Calculated properties

compound  space group  system  theory  remark  formation energy for EF in the middle of the band gap [eV]
Li5ReO6  C2/m  Mg on Li's site, site 4g at 0 0.32 0, in the growth that favours it most  r2SCAN with HSE06 band edges  further charges may be stable; Its formation energy is below zero at every Fermi level, so either the crystal takes up this defect in bulk, or a competing phase that would limit it isn't listed  -1.34
triclinic C14H11LiO4  P-1, triclinic  missing C atom (v_C), 2i, frac. coords. 0.01 0.29 0.78, atomic μ fixed by the host's decomposition phases  r2SCAN+rVV10 with HSE06 band edges  further charges may be stable  0.55
rhombohedral Ga3AlO6  R-3, rhombohedral  interstitial O (O_i), under the most favorable growth conditions for the defect  r2SCAN with HSE06 band edges  -  4.38
trigonal BaSr2As2  P-3m1, trigonal  substitutional Co on the Sr site (Co_Sr), under the most favorable growth conditions for the defect  r2SCAN+rVV10 with HSE06 band edges  -  2.20
monoclinic HgCd2Se3  Cc, monoclinic  antisite Se on the Hg sublattice (Se_Hg), under the most favorable growth conditions for the defect  r2SCAN+rVV10 with HSE06 band edges  further charges may be stable  1.49
trigonal barium borophosphate  P3221, trigonal  substitutional F on the O site (F_O), 6c site (0.14, 0.57, 0.7), most favorable growth conditions for this defect  r2SCAN with HSE06 band edges  further charges may be stable  1.42
monoclinic Rb2SrThS4  P2/m, monoclinic  substitutional Li on the Sr site (Li_Sr), under the most favorable growth conditions for the defect  r2SCAN+rVV10 with HSE06 band edges  -  0.77
γ-tantalum oxynitride  -  missing O atom (v_O), Wyckoff position 4i (0.14, 0, 0.51), at the chemical potential limit that most favours the defect  r2SCAN with HSE06 band edges  -  -0.01
monoclinic Zn2TeS  Cm, monoclinic  substitutional Pm on the Zn site (Pm_Zn), Wyck. 2a, frac. coords. 0.74 0 0.2, most defect-favoring growth limit  r2SCAN with HSE06 band edges  -  1.15
Ge2P2S6  Pc  P vacancy, site 2a at 0.83 0.14 0.23, in the growth that favours it most  r2SCAN+rVV10 with HSE06 band edges  further charges may be stable  1.65
Ca4Ta2O9  P21/c  O vacancy, site 4e at 0.2 0.7 0.63, in the growth that favours it most  r2SCAN with HSE06 band edges  -  -0.69
rock salt barium selenide  -  substitutional As on the Se site (As_Se), under the most favorable growth conditions for the defect  r2SCAN+rVV10 with HSE06 band edges  -  0.95
Na4HgP2  R-3m  P vacancy, in the growth that favours it most  r2SCAN+rVV10 with HSE06 band edges  -  1.01
MgHgCd2S4  I-42m  F on S's site, in the growth that favours it most  r2SCAN+rVV10 with HSE06 band edges  -  1.47
orthorhombic praseodymium borate  Pnma, orthorhombic  interstitial O (O_i), under the most favorable growth conditions for the defect  r2SCAN with HSE06 band edges  further charges may be stable  1.24
Pb2NbO2(SeO3)2Cl  P21  Tl on Pb's site, site 2a at 0.18 0 0.2, in the growth that favours it most  r2SCAN with HSE06 band edges  further charges may be stable  0.52